{"compound": "SrCaSTe", "space_group": "R3m", "method": "revTPSS", "hole mass (harmonic mean over directions) [m_e]": 0.422}
{"compound": "trigonal SrBa2F6", "space_group": "P-3m1", "method": "PBEsol", "remark": "doubtful", "hole mass (harmonic mean over directions) [m_e]": 5.663}
{"compound": "monoclinic BiSb3Se4Te2", "space_group": "Pm", "system": "-1.5% (001) biaxial strain", "method": "PBE+D3(BJ)", "hole mass (harmonic mean over directions) [m_e]": 0.122, "energy relative to the unstrained cell [meV/atom]": 3.464, "mean in-plane stress, positive in tension [GPa]": -1.257}
{"compound": "Cu2ZnSiTe4", "space_group": "I-42m", "method": "PBEsol+U", "hole mass (harmonic mean over directions) [m_e]": 0.166}
{"compound": "rock-salt MgO", "system": "(001)-plane biaxial strain: -2.4%, cell clamped out of plane", "method": "r2SCAN", "hole mass (harmonic mean over directions) [m_e]": 1.023}
{"compound": "tetragonal ZrOS", "system": "+0.75% (001) biaxial strain", "method": "PBEsol", "hole mass (harmonic mean over directions) [m_e]": 0.461}
{"compound": "LaScGeI2", "system": "sheet, on the lattice of LaYGeI2", "method": "PBEsol", "hole mass (harmonic mean over directions) [m_e]": 0.425}
{"compound": "Mo4SSe7", "space_group": "Pm", "system": "-1% uniaxial strain along [100]", "method": "GFN1-xTB (tight binding)", "remark": "doubtful: it relaxed to a cell whose proportions differ from the given one's by over 8%", "hole mass (harmonic mean over directions) [m_e]": 1.260, "energy relative to the unstrained cell [meV/atom]": 0.763, "uniaxial stress, positive in tension [GPa]": -1.236}
{"compound": "hexagonal CsMgI3", "space_group": "P63/mmc", "system": "cell parameters taken from CsMnI3", "method": "r2SCAN", "hole mass (harmonic mean over directions) [m_e]": 0.967}
{"compound": "CdZnGa4O8", "space_group": "F-43m", "method": "LDA", "remark": "doubtful", "hole mass (harmonic mean over directions) [m_e]": 2.001}
{"compound": "MgSiO3", "space_group": "R3c", "system": "-2.4% biaxial strain in the (0001) plane", "method": "r2SCAN", "hole mass (harmonic mean over directions) [m_e]": 1.691}
{"compound": "AlPO4 tridymite", "space_group": "P63mc", "system": "+1.2% (0001) biaxial strain", "method": "PBE+D4", "remark": "doubtful", "hole mass (harmonic mean over directions) [m_e]": 1.732}
{"compound": "tetragonal InAl2PAs2", "space_group": "I-4m2", "system": "at 2 gigapascals", "method": "PBEsol", "hole mass (harmonic mean over directions) [m_e]": 0.214}
{"compound": "macedonite (PbTiO3)", "system": "at 8 gigapascals", "method": "GLLB-SC", "hole mass (harmonic mean over directions) [m_e]": 0.537}
{"compound": "orthorhombic ordered W0.25Mo0.75S2", "space_group": "Pmm2", "system": "+1.6% (001) biaxial strain", "method": "PBE+D3(BJ)", "hole mass (harmonic mean over directions) [m_e]": 0.730, "energy relative to the unstrained cell [meV/atom]": 3.617, "mean in-plane stress, positive in tension [GPa]": 2.203}
{"compound": "ScSbS3", "system": "two-dimensional structure", "method": "PBEsol", "hole mass (harmonic mean over directions) [m_e]": 0.458}
{"compound": "α-Hg2MoO4", "space_group": "C2/c", "system": "uniaxial [001] strain of +2.4%, laterally clamped", "method": "r2SCAN+rVV10", "hole mass (harmonic mean over directions) [m_e]": 0.580, "energy relative to the unstrained cell [meV/atom]": 2.738, "uniaxial stress, positive in tension [GPa]": 2.607}
{"compound": "monoclinic PbGe3Si2N8", "space_group": "Pm", "method": "PBE", "remark": "doubtful", "hole mass (harmonic mean over directions) [m_e]": 2.515}
{"compound": "HfTi3O8", "space_group": "Pmm2", "method": "PBE", "remark": "doubtful", "hole mass (harmonic mean over directions) [m_e]": 1.126}
{"compound": "monoclinic SnGe6SeTe6", "space_group": "Cm", "system": "uniaxial [100] strain of +4.5%, laterally clamped", "method": "PBEsol", "hole mass (harmonic mean over directions) [m_e]": 0.230}
{"compound": "rutile SnO2", "method": "PBEsol", "hole mass (harmonic mean over directions) [m_e]": 1.432}
{"compound": "cubic AlN", "space_group": "Fm-3m", "system": "at 1.5 gigapascals", "method": "PW91", "hole mass (harmonic mean over directions) [m_e]": 0.573}
{"compound": "tetragonal ordered PbS0.2Se0.8", "space_group": "I4/mmm", "method": "PBE", "hole mass (harmonic mean over directions) [m_e]": 0.116}
{"compound": "monoclinic InGa2BN4", "space_group": "Pm", "method": "optB88-vdW", "hole mass (harmonic mean over directions) [m_e]": 0.396}